Simulation summary

compound	space group	functional	result	measured
K5LaO4	Immm, #71	r²SCAN shifted to the HSE06 gap	direct absorption onset at α = 1 μm⁻¹ 3.17 eV; calculated energy difference ΔE (absorption onset minus band gap) 0.29 eV; direct absorption onset at α = 10 μm⁻¹ 3.69 eV; α_direct at λ = 589 nm 0.00 per μm; maximum theoretical PV efficiency for a 0.5-micrometer-thick absorber (direct absorption only) 2.8 %	-
Sc2CoIn8	P4/mmm	DFT-r2SCAN	shear elastic modulus 33.7 GPa; Young's modulus of elasticity 87.8 GPa; Poisson's ratio ν 0.30; D_calc 7.48 g/cm3; bulk modulus −V(∂P/∂V) 74.0 GPa; universal anisotropic index 0.15	-
Sc2AlCrS6	R3, #146	DFT-r2SCAN	Curie temperature 11 K; magnetic ordering temperature in the mean-field approximation 16 K; Weiss constant θ 16 K; magnon band width 6.4 meV; spin stiffness D 13 meV Å²; A_ex 0.08 pJ/m	-
ReCl6	R-3	r²SCAN+rVV10	occupation n_5d per Re atom 4.7; DOS-weighted average of E − E_F over occupied Re 5d states -4.58 eV; occupation n_3p per Cl atom 5.2; DOS-weighted average of E − E_F over occupied Cl 3p states -2.89 eV	-
Ba3Pb2Cl10	R-3m	r²SCAN+rVV10	average Bader volume of Ba 26.2 Å^3; average Bader volume of Pb 23.9 Å^3; average Bader volume of Cl 31.6 Å^3	-
Rb2KPuF6	C2/m	r²SCAN+U	V_zz(Rb) -3.57 ×10²¹ V/m²; Rb-site field-gradient asymmetry parameter 0.66; modulus of the rubidium nuclear quadrupole coupling e²Qq/h 11.5 MHz; highest ν_NQR(Rb) 6.16 MHz; V_zz(K) -1.04 ×10²¹ V/m²; K-site field-gradient asymmetry parameter 0.30	-
U3Rh3Sb4	I-43d, #220	DFT-r2SCAN	U 6d PDOS at E_F (states/eV/U atom) 0.56; U 5f PDOS at E_F (states/eV/U atom) 1.64; Rh 4d PDOS at E_F (states/eV/Rh atom) 0.50; Sb 5s PDOS at E_F (states/eV/Sb atom) 0.022; Sb 5p PDOS at E_F (states/eV/Sb atom) 0.40	-
C9H3Co2FO6	C2/c, #15	r²SCAN+rVV10	bulk modulus B_0 51 GPa	-
Mg2Ni3Al	P63/mmc, #194	DFT-r2SCAN	lightness (L*) 80; a* (CIELAB colour) 2; CIELAB b* (+ yellow, − blue) 13; chroma in the CIE L*a*b* colour space 13	-
Rb3GeS3	C2/m, #12	r²SCAN+rVV10	cell volume per atom 30.6 A^3/atom	-
La3PdIn11	P4/mmm, #123	DFT-r2SCAN	cell volume per atom 25.9 A^3/atom	-
La2RhPt3Ge4	P-4m2, #115	DFT-r2SCAN	N(E_F) 0.51 per eV per atom	-
K2LiScBr6	Fm-3m, #225	r²SCAN+rVV10	conduction-band effective mass 2.90 m0	-
Cs2PtBr2F4	I4/mmm	r²SCAN+rVV10	average Bader volume of Cs 34.7 Å^3; average Bader volume of Pt 13.3 Å^3; average Bader volume of Br 32.4 Å^3; average Bader volume of F 15.3 Å^3	-
BaAgAuZn	R3m, #160	DFT-r2SCAN	bulk modulus B_0 50 GPa	-
La4ScIn3	I4/mmm, #139	DFT-r2SCAN	occupation n_5s per In atom 1.2; DOS-weighted average of E − E_F over occupied In 5s states -5.29 eV; occupation n_5p per In atom 2.1; DOS-weighted average of E − E_F over occupied In 5p states -1.44 eV	-
Tl3InF6	Fm-3m	r²SCAN shifted to the HSE06 gap	n(0) 1.78; electronic contribution to the dielectric constant 3.17; refractive index at a wavelength of 589 nm 1.83; ν_d 21; direct absorption onset at α = 1 μm⁻¹ 3.68 eV; calculated energy difference ΔE (absorption onset minus band gap) 0.03 eV	refractive index = 1.746 (cubic, single crystal, at 589 nm)
Sr3LaY3Te8	R-3m	DFT-HSE06	calculated electronic band gap E_g with SOC included 0.00 eV	-
Ni3MnSe4	P-43m, #215	DFT-r2SCAN	volume dependence of the magnetic moment, ∂ln m/∂ln V 0.89; bulk modulus −V(∂P/∂V) 40.3 GPa	-
Li4Y3BiSe8	R-3m, #166	DFT-r2SCAN	average Bader volume of Li 4.1 Å^3; average Bader volume of Y 15.1 Å^3; average Bader volume of Bi 22.4 Å^3; average Bader volume of Se 36.5 Å^3	-
Mg2Pd3In2	R-3m, #166	DFT-r2SCAN	Pd 4d PDOS at E_F (states/eV/Pd atom) 0.16; In 5s PDOS at E_F (states/eV/In atom) 0.069; In 5p PDOS at E_F (states/eV/In atom) 0.49	-
Na2RhO3	C2/m, #12	DFT-r2SCAN	local magnetic moment on Rh 0.49 μB	-
RbTc2F11	Ibam, #72	DFT-r2SCAN	modulus of the technetium nuclear quadrupole coupling e²Qq/h 27.3 MHz; highest ν_NQR(Tc) 4.56 MHz	-
K2Hf(AsO4)2	P-3, #147	DFT-r2SCAN	n-type DOS effective mass 0.52 m0; effective density of states for electrons at T = 300 K 9.5e+18 cm⁻³; energy separation between the two lowest conduction bands 1.24 eV; hole mass 11 m0; hole DOS mass m_dh 17 m0; valence band effective density of states N_v at 300 K 1.8e+21 cm⁻³	-